DFT results

## amorphous InGaZnO4 of low density (5.53 g/cm³), In atom (neighbours O at 2.02, 2.03, 2.05, 2.21 and 2.44 Å; nearest metal Ga at 3.14 Å; 4.86 Å from the defect) at an O vacancy (charge +1; the missing O was bonded to 2 In and 2 Ga; nearest metals Ga at 1.9 Å, In at 2.1 Å, Ga at 2.5 Å, In at 2.6 Å and Ga at 3.4 Å)
LAK on r2SCAN geometries results
remark: not checked against measurements; a learned potential made the glass; the isotropic part lacks core polarization; this form is never the stable one in HSE06
¹¹⁵In isotropic hyperfine coupling constant: 121 MHz
principal ¹¹⁵In hyperfine coupling constant of least magnitude: 117 MHz
¹¹⁵In hyperfine interaction along the principal axis of second-strongest coupling: 117 MHz
principal ¹¹⁵In hyperfine coupling constant of greatest magnitude: 127 MHz

## 2H-WSe2 (space group P63/mmc), Sn on W's site
DD-RSH-CAM results
remark: a charge may not be stable
(+/0) level relative to the valence band maximum: 0.07 eV
(+/0) level's depth below the conduction band minimum: 1.44 eV